| crystal | symmetry | case | theory | remark | result |
|---|---|---|---|---|---|
| Ni4AgIn | F-43m | neutral Ag-on-In antisite, 24-atom cell | SOGGA | - | density of states within about 0.4 eV of the Fermi level 1.079 states/eV per atom; spin polarisation near the Fermi level -6.98 %; largest spin moment on one atom 0.093 μB |
| hexagonal U₃Fe₂NiAl₃ | P-62m | - | DFT (r2SCAN) | doubtful | density of states within about 0.4 eV of the Fermi level 1.128 states/eV per atom; spin polarisation near the Fermi level 49.79 %; largest spin moment on one atom 2.072 μB |
| trigonal Y₃PdAg₂ | P-3m1 | substitutional Pt on the Pd site, 1 in 6 | optPBE-vdW | - | density of states within about 0.4 eV of the Fermi level 0.731 states/eV per atom |
| triclinic Ta₇VC₈ | P-1 | substitutional N on the C site (site 4 of 4), 1 in 16 | r2SCAN+SOC | - | density of states within about 0.4 eV of the Fermi level 0.324 states/eV per atom |
| C15 TiCo₂ | Fd-3m | - | MS-PBEl | - | density of states within about 0.4 eV of the Fermi level 1.313 states/eV per atom |
| Sc5Co2Ag | Fmmm | Cd substituting for Ag, 1 in 4 | DFT-PBEsol | - | density of states within about 0.4 eV of the Fermi level 1.021 states/eV per atom |
| tetragonal Y₂Pt₃AgGe₄ | P-4m2 | - | hybrid DFT (HSE06) | - | density of states within about 0.4 eV of the Fermi level 0.330 states/eV per atom |
| PdAu3In3Sn3 | P3m1 | neutral Pd-on-Sn antisite (6-fold site), 30-atom cell | DFT-PBEsol | doubtful | density of states within about 0.4 eV of the Fermi level 0.381 states/eV per atom |
| MoSi3C4 | Pmm2 | - | BEEF-vdW | - | density of states within about 0.4 eV of the Fermi level 0.302 states/eV per atom |
| orthorhombic V₂NbMoTe₈ | Pmm2 | - | hybrid DFT (HSE06) | - | density of states within about 0.4 eV of the Fermi level 0.208 states/eV per atom; spin polarisation near the Fermi level 12.59 %; largest spin moment on one atom 1.658 μB |
| tetragonal Pt₂CuAl | P4/mmm | substitutional Sb on the Al site, 1 in 8 | DFT (r2SCAN) | - | density of states within about 0.4 eV of the Fermi level 0.225 states/eV per atom |
| trigonal ZrTa₃W₈ | P3m1 | - | DFT (r2SCAN) | - | density of states within about 0.4 eV of the Fermi level 0.647 states/eV per atom; shear modulus (Hill average) 89.77 GPa; Young's modulus (Hill average) 241.1 GPa; energy of mixing from TaW2 and ZrW2 in the P63/mmc structure -3.582 meV/atom; Poisson's ratio (Hill average) 0.343; longitudinal speed of sound in a polycrystal 4.765 km/s |
| CoPd8 | I4/mmm | - | DFT (r2SCAN) | - | density of states within about 0.4 eV of the Fermi level 0.995 states/eV per atom; spin polarisation near the Fermi level -35.24 %; largest spin moment on one atom 2.322 μB |
| AgCu2 | Fd-3m | neutral Cu-on-Ag antisite, 48-atom cell | BEEF-vdW | - | density of states within about 0.4 eV of the Fermi level 0.286 states/eV per atom |
| hexagonal ScTe | P6₃/mmc | - | rev-vdW-DF2 | - | density of states within about 0.4 eV of the Fermi level 0.703 states/eV per atom |
| Ta2NbRu | Fm-3m | neutral Ta vacancy, 32-atom cell | rev-vdW-DF2 | - | density of states within about 0.4 eV of the Fermi level 0.773 states/eV per atom |
| trigonal Pt₂Ni₂Cu₂Al₉ | P-3m1 | - | HSEsol | - | density of states within about 0.4 eV of the Fermi level 0.172 states/eV per atom |
| orthorhombic LaHfCo₁₀ | Pmmm | - | DFT-PBEsol | - | density of states within about 0.4 eV of the Fermi level 1.407 states/eV per atom; spin polarisation near the Fermi level -61.73 %; largest spin moment on one atom 1.483 μB |
| tetragonal RhPd₂In₄ | I4/mmm | - | HISS | - | density of states within about 0.4 eV of the Fermi level 0.358 states/eV per atom |
| rhombohedral Ca₂Pd₃Ag | R-3m | neutral Ag-site vacancy, 24-atom cell | DFT (r2SCAN) | - | density of states within about 0.4 eV of the Fermi level 0.410 states/eV per atom |
| CaIn6Ga | P4/mmm | - | OFR2 | - | density of states within about 0.4 eV of the Fermi level 0.445 states/eV per atom |
| Mg5Sn2 | C2/c | - | DFT-PBEsol | - | density of states within about 0.4 eV of the Fermi level 0.388 states/eV per atom |
| tetragonal Pd₅HgP | P4/mmm | substitutional Zn on the Hg site, 1 in 4 | hybrid DFT (HSE06) | - | density of states within about 0.4 eV of the Fermi level 0.278 states/eV per atom |
| cubic Ta₆PtSn | Pm-3 | - | N12-SX | - | density of states within about 0.4 eV of the Fermi level 0.847 states/eV per atom |
| rhombohedral Zr₆NO | R-3 | neutral Zr-site vacancy, 32-atom cell | hybrid DFT (HSE06) | - | density of states within about 0.4 eV of the Fermi level 0.522 states/eV per atom |
| tetragonal Ti₂CuSn | P4/mmm | substitutional Pt on the Cu site, 1 in 8 | r2SCAN+SOC | - | density of states within about 0.4 eV of the Fermi level 0.954 states/eV per atom |
| orthorhombic Hf₂Fe₂IrRhAlIn | I2₁2₁2₁ | - | rev-vdW-DF2 | - | density of states within about 0.4 eV of the Fermi level 0.352 states/eV per atom |
| trigonal Sr₉In₃O₂ | P-3m1 | neutral In-on-Sr antisite defect (12-fold site), 28-atom cell | hybrid DFT (HSE06) | - | density of states within about 0.4 eV of the Fermi level 0.636 states/eV per atom |
| cubic Ba₂Sr₆Au | Fm-3m | neutral Sr-site vacancy, 36-atom cell | hybrid DFT (HSE06) | - | density of states within about 0.4 eV of the Fermi level 0.967 states/eV per atom |
| orthorhombic La₂Pd₃ZnSn₄ | C222 | - | DFT-PBEsol | - | density of states within about 0.4 eV of the Fermi level 0.444 states/eV per atom |
| tetragonal MnFe₅Co₂ | I4/mmm | neutral Mn-site vacancy, 32-atom cell | DFT (r2SCAN) | - | density of states within about 0.4 eV of the Fermi level 0.546 states/eV per atom; spin polarisation near the Fermi level -47.09 %; net spin moment of the cell 78.89 μB; largest spin moment on one atom 3.397 μB |
| tetragonal Pt₅InBi | P4/mmm | - | DFT-PBEsol | - | density of states within about 0.4 eV of the Fermi level 0.401 states/eV per atom |